Calculated properties

With DFT-PBEsol, we obtain for SrIn2PbCl6 (R3) a lowest zone-centre optic mode frequency (negative when imaginary) of 43.99 cm-1, an orientationally averaged electronic relative permittivity ε$_r$,∞ of 3.750, a long-wavelength refractive index n$_∞$ averaged over polarisation directions of 1.937 and a birefringence (n$_e$ − n$_o$) of -0.032.
With hybrid DFT (HSE06), we obtain for Mg₈SeSTe₆ (Pm, No. 6) (ε = +2% along [010], all other strain components zero) a theoretical direct band gap of 3.202 eV, a strain energy of 2.332 meV per atom and a uniaxial stress σ (positive in tension) of 1.185 GPa.